DFT results

Calculations on HfZrO4 (P-4m2) (+3.6% biaxial strain in the (001) plane, other dimensions held) with GGA-PBE yield a mean distance to the nearest neighbour of 2.107 Å, a shortest distance from Zr to its first shell of neighbours of 2.110 Å and a longest distance from Zr to its first shell of neighbours of 2.110 Å.

Calculations on YCo<sub>2</sub>Si<sub>2</sub> (I4/mmm) (cell parameters taken from YCo<sub>2</sub>Ge<sub>2</sub>) with GGA-PBEsol yield a mean distance to the nearest neighbour of 2.439 Å and a mean distance from the Si site to its 5 nearest neighbours of 2.354 Å.

With GGA-PBEsol, we obtain for NaGaTe2 (No. 140) (on the lattice of NaInTe2) a mean distance to the nearest neighbour of 2.888 Å and a mean distance from the Ga site to its 4 nearest neighbours of 2.679 Å.

With GGA-PBEsol, we obtain for In<sub>4</sub>Ga<sub>3</sub>As<sub>7</sub> (R3m) (-3% (0001) biaxial strain, out-of-plane dimension fixed) a mean distance to the nearest neighbour of 2.481 Å, a shortest distance from As to its first shell of neighbours of 2.415 Å and a longest distance from As to its first shell of neighbours of 2.597 Å.

Calculations on BaSrF<sub>4</sub> (P4/mmm) (+2% (100) biaxial strain, out-of-plane dimension fixed) with GGA-PBE yield a mean distance to the nearest neighbour of 2.626 Å, a shortest distance from Ba to its first shell of neighbours of 2.702 Å and a longest distance from Ba to its first shell of neighbours of 2.728 Å.

Calculations on CdZn5SeTe5 (P3m1) (+2.4% biaxial strain in the (11-20) plane, other dimensions held) with GGA-PBEsol yield a mean distance to the nearest neighbour of 2.637 Å, a shortest distance from Cd to its first shell of neighbours of 2.777 Å and a longest distance from Cd to its first shell of neighbours of 2.844 Å.

Calculations on Ti2S2SeTe (P3m1) (on the lattice of Mo2S2SeTe) with rev-vdW-DF2 yield a mean distance to the nearest neighbour of 2.483 Å and a mean distance from the Ti site to its 6 nearest neighbours of 2.535 Å.

Calculations on TaRu2Al (P4/mmm) (+2.25% shear strain between [100] and [001]) with r²SCAN yield a mean distance to the nearest neighbour of 2.638 Å, a shortest distance from Ta to its first shell of neighbours of 2.663 Å and a longest distance from Ta to its first shell of neighbours of 2.700 Å.

With GGA-PBE, we obtain for mixed-valence perovskite CsAuI<sub>3</sub> (+2.4% (100) biaxial strain, out-of-plane dimension fixed) a mean distance to the nearest neighbour of 2.988 Å, a shortest distance from I to its first shell of neighbours of 2.614 Å and a longest distance from I to its first shell of neighbours of 2.697 Å.

With GGA-PBEsol, we obtain for β-HfMo2O8 (C2/c) (+2% biaxial strain in the (001) plane, other dimensions held) a mean distance to the nearest neighbour of 1.836 Å, a shortest distance from O to its first shell of neighbours of 1.689 Å and a longest distance from O to its first shell of neighbours of 2.402 Å.

Calculations on BaSrTa<sub>2</sub>O<sub>6</sub> (P4/mmm) ([100] axis strained by +1.6%, remaining dimensions unchanged) with GGA-PBEsol yield a mean distance to the nearest neighbour of 2.194 Å, a shortest distance from Ta to its first shell of neighbours of 2.000 Å and a longest distance from Ta to its first shell of neighbours of 2.059 Å.

Calculations on Nb<sub>3</sub>WNi<sub>4</sub>Si<sub>4</sub> (Pm) (-2.4% (001) biaxial strain, out-of-plane dimension fixed) with GGA-PBEsol yield a mean distance to the nearest neighbour of 2.348 Å, a shortest distance from Nb to its first shell of neighbours of 2.567 Å and a longest distance from Nb to its first shell of neighbours of 3.387 Å.

With GGA-PBE, we obtain for a two-dimensional (2D) nanosheet of W<sub>2</sub>NbS<sub>5</sub>Se a mean distance to the nearest neighbour of 2.436 Å, a height between the outermost atoms of 3.296 Å, a lattice constant a of 3.274 Å, a lattice constant b of 17.02 Å and a mean distance from the Nb site to its 6 nearest neighbours of 2.490 Å.

With PBE+D3(BJ), we obtain for Mo<sub>4</sub>Se<sub>5</sub>Te<sub>3</sub> (P3m1) (+3.6% (0001) biaxial strain, out-of-plane dimension fixed) a mean distance to the nearest neighbour of 2.604 Å, a shortest distance from Te to its first shell of neighbours of 2.722 Å and a longest distance from Te to its first shell of neighbours of 2.722 Å.

Calculations on a two-dimensional (2D) nanosheet of InSbSeTe<sub>2</sub> (cell parameters taken from BiSbSeTe<sub>2</sub>) with GGA-PBE yield a mean distance to the nearest neighbour of 2.960 Å, a height between the outermost atoms of 6.741 Å and a mean distance from the In site to its 6 nearest neighbours of 2.964 Å.

With GGA-PBEsol, we obtain for Sn5S3Te2 (R-3m) (on the lattice of Pb5S3Te2) a mean distance to the nearest neighbour of 3.034 Å and a mean distance from the Sn site to its 6 nearest neighbours of 3.060 Å.

With GGA-PBEsol, we obtain for a two-dimensional (2D) nanosheet of NbWSO<sub>3</sub> a mean distance to the nearest neighbour of 2.097 Å, a height between the outermost atoms of 3.337 Å, a lattice constant a of 5.904 Å, a lattice constant b of 10.29 Å and a mean distance from the O site to its 3 nearest neighbours of 2.052 Å.

Calculations on ZrWCB (R3m) (+2.25% shear strain between [0001] and [1-100]) with GGA-PBE yield a mean distance to the nearest neighbour of 2.230 Å, a shortest distance from W to its first shell of neighbours of 2.194 Å and a longest distance from W to its first shell of neighbours of 2.255 Å.

Calculations on Sc<sub>3</sub>In<sub>2</sub>N<sub>5</sub> (R-3m) (+1.5% (0001) biaxial strain, out-of-plane dimension fixed) with GGA-PBE yield a mean distance to the nearest neighbour of 2.299 Å, a shortest distance from Sc to its first shell of neighbours of 2.278 Å and a longest distance from Sc to its first shell of neighbours of 2.311 Å.

With GGA-PBEsol, we obtain for Ta2Nb3VN6 (P3m1) (+3% uniaxial strain along [1-100], other dimensions held) a mean distance to the nearest neighbour of 2.194 Å, a shortest distance from N to its first shell of neighbours of 2.127 Å and a longest distance from N to its first shell of neighbours of 2.248 Å.

Calculations on Sn<sub>2</sub>Cd<sub>2</sub>Se<sub>3</sub>Te (P4/mmm) (cell parameters taken from Sn<sub>2</sub>Ge<sub>2</sub>Se<sub>3</sub>Te) with r²SCAN yield a mean distance to the nearest neighbour of 2.956 Å and a mean distance from the Cd site to its 6 nearest neighbours of 2.966 Å.

Calculations on RuCoNi<sub>2</sub> (R3m) (cell parameters taken from FeCoNi<sub>2</sub>) with GGA-PBEsol yield a mean distance to the nearest neighbour of 2.345 Å and a mean distance from the Ru site to its first shell of neighbours of 2.534 Å.

Calculations on TiMoSeS (P3m1) ([11-20] axis strained by +1.5%, remaining dimensions unchanged) with GGA-PBEsol yield a mean distance to the nearest neighbour of 2.466 Å, a shortest distance from Mo to its first shell of neighbours of 2.446 Å and a longest distance from Mo to its first shell of neighbours of 2.615 Å.

With PBE+D3(BJ), we obtain for WMo<sub>2</sub>TaTe<sub>8</sub> (Pm) (cell parameters taken from WMo<sub>2</sub>VTe<sub>8</sub>) a mean distance to the nearest neighbour of 2.733 Å and a mean distance from the Ta site to its 8 nearest neighbours of 2.807 Å.